First-principles data

crystal  symmetry  system  method  remark  highest-frequency Γ mode without LO–TO splitting [cm-1]
rhombohedral zinc tin oxide (ZnSnO₃)  R3m  -  MACE-MPA-0+D3(BJ) (machine-learned potential)  without LO-TO splitting  549
cubic rubidium palladium fluoride (Rb₂PdF₆)  Fm3̄m  -  PBEsol  without LO-TO splitting  590
hexagonal titanium molybdenum nitride (TiMo₃N₄)  P6̄m2  -  MACE-MPA-0 (machine-learned potential)  without LO-TO splitting  591
rhombohedral intermetallic CoAuGa₂Al₂  R3̄m  -  MACE-MPA-0 (machine-learned potential)  without LO-TO splitting  287
cubic intermetallic NbMo₃  Pm3̄n  -  MACE-MPA-0 (machine-learned potential)  without LO-TO splitting  166
MnFe2Pd4Ni5  Pmmm  -  PET-OMat-S (machine-learned potential)  without LO-TO splitting  251
tantalum selenide (TaSe₂)  -  nanosheet  PBEsol  without LO-TO splitting  268
tetragonal magnesium cobalt oxide (MgCo₄O₅)  I4̄m2  -  rigid-ion Morse (force field)  without LO-TO splitting  654